r2SCAN meta-GGA gives Ti₃Ru (Fm3̄m, cubic) (P = 5 GPa) a density of states within about 0.2 eV of the Fermi level of 0.710 states/eV per atom, a mean Fermi velocity of 4.178 10⁵ m/s, a spin polarisation near the Fermi level of -0.13 % and a largest spin moment on one atom of 1.228 μB.